First-principles data

Compound & Space group & Functional & Vibrational Helmholtz free energy at 50 K [meV per atom] & Vibrational Helmholtz free energy at 100 K [meV per atom] & Vibrational Helmholtz free energy at 200 K [meV per atom] & Vibrational Helmholtz free energy at 298 K [meV per atom] & Vibrational Helmholtz free energy at 600 K [meV per atom] & Vibrational Helmholtz free energy at 1000 K [meV per atom] \\
\hline
Hf$_{3}$O$_{8}$Zr & P1 & DFT (r2SCAN) & 68 & 67 & 59 & 44 & -39 & -204 \\
BiCa$_{3}$P & Pnma & r²SCAN+rVV10 & 28 & 22 & -1 & -35 & -182 & -436 \\
Pt$_{3}$Si & Pnma & DFT (r2SCAN) & 28 & 22 & -1 & -36 & -185 & -442 \\
cubic Laves phase Ir$_{2}$Sr & - & DFT (r2SCAN) & 20 & 13 & -14 & -53 & -216 & -493 \\
Ba$_{6}$O$_{8}$Zr & Fm-3m & DFT (r2SCAN) & 38 & 35 & 17 & -11 & -137 & -363 \\
AlCrF$_{6}$ & R-3 & r²SCAN+U & 67 & 66 & 59 & 44 & -37 & -200 \\
Ca2V3O8 & P63 & r²SCAN+U & 68 & 67 & 59 & 44 & -38 & -202 \\
C4H6CdClN2O4P & P-1 & r²SCAN+rVV10 & 173 & 171 & 164 & 152 & 93 & -27 \\
L10 FeNi & P4/mmm & DFT (r2SCAN) & 38 & 36 & 23 & -1 & -115 & -326 \\
HgSe$_{2}$Zn & P-4m2 & r²SCAN+rVV10 & 22 & 14 & -14 & -53 & -218 & -497 \\
orthorhombic perovskite lanthanum scandate & - & DFT (r2SCAN) & 58 & 56 & 46 & 28 & -66 & -246 \\
Rh$_{4}$Zr$_{3}$ & R-3 & DFT (r2SCAN) & 25 & 20 & -2 & -36 & -182 & -437 \\
GaHfZr & Fmmm & DFT (r2SCAN) & 26 & 21 & 0.0 & -33 & -177 & -428 \\
CdSiAsP & I212121 & DFT (r2SCAN) & 42 & 38 & 21 & -5 & -126 & -345 \\
CrLa$_{3}$O$_{6}$S$_{3}$W & P6$_{3}$/m & DFT (r2SCAN) & 55 & 52 & 41 & 20 & -80 & -270 \\
KLaSe$_{4}$Si & P2$_{1}$ & r²SCAN+rVV10 & 28 & 22 & -2 & -37 & -188 & -446 \\
alpha-N$_{2}$SZr$_{2}$ & - & DFT (r2SCAN) & 64 & 63 & 54 & 38 & -49 & -220 \\
Cu$_{3}$Nb$_{2}$O$_{8}$ & P-1 & DFT (r2SCAN) & 66 & 64 & 53 & 35 & -56 & -233 \\
K3Ca2RuO6 & C2/m & DFT (r2SCAN) & 54 & 52 & 42 & 23 & -73 & -258 \\
CoCrO$_{12}$V$_{4}$ & P1 & r²SCAN+U & 74 & 72 & 63 & 46 & -39 & -205 \\
IrZr & Cmcm & DFT (r2SCAN) & 25 & 21 & -2 & -35 & -182 & -436 \\
AlHf$_{2}$N MAX phase & - & DFT (r2SCAN) & 48 & 46 & 32 & 9 & -100 & -302 \\
BiMoO$_{8}$PRb$_{2}$ & Ibca & DFT (r2SCAN) & 66 & 62 & 46 & 23 & -86 & -284 \\
N$_{3}$PSr$_{2}$ & Cmce & DFT (r2SCAN) & 74 & 72 & 63 & 46 & -39 & -207 \\
V2AlC MAX phase & P63/mmc & DFT (r2SCAN) & 70 & 69 & 63 & 50 & -27 & -184 \\
ilmenite-type MgSnO3 & R-3 & DFT (r2SCAN) & 71 & 70 & 64 & 50 & -26 & -182 \\
GeNaO$_{5}$Ta & C2/c & DFT (r2SCAN) & 68 & 66 & 56 & 38 & -53 & -228 \\
CrNaO$_{6}$Si$_{2}$ & C2/c & r²SCAN+U & 90 & 90 & 84 & 73 & 6 & -135 \\
Au$_{3}$Rb$_{3}$Sb$_{2}$ & R-3m & r²SCAN+rVV10 & 11 & -1 & -40 & -91 & -293 & -620 \\
NbSbO5 & C2/c & DFT (r2SCAN) & 74 & 72 & 64 & 49 & -31 & -193 \\
CoN$_{3}$Sr & C2/m & DFT (r2SCAN) & 76 & 73 & 60 & 39 & -60 & -244 \\
CaCdGe & P-62m & DFT (r2SCAN) & 24 & 19 & -4 & -39 & -189 & -448 \\